Calculated properties

At the r²SCAN level, the N_Si–H complex near the Si(001)/Si4O5N2 interface (3.9 Å into the Si from interface 1) (remark: one site in one model; not checked against measurements) shows a BE w.r.t. interstitial H at 5.5 Å into Si (BE > 0 if bound, EF = E_VBM of Si) of 1.77 eV, an E_bind w.r.t. interstitial H lying 5.5 Å into the Si (mid-gap Fermi energy in Si, positive for exothermic binding) of 2.15 eV and a binding energy Eb vs. H_i located 5.5 Å into the Si (EF at the Si CBM, positive = bound) of 2.14 eV.